MACE-MPA-0 (machine-learned potential) gives Y<sub>4</sub>Pt<sub>4</sub>Sn<sub>3</sub>Ge (space group P-43m, #215) (remark: doubtful: the cell and its end members may not have kept one structure) a ΔE<sub>mix</sub> vs. F-43m YPtSn and F-43m YPtGe of 6.866 meV per atom.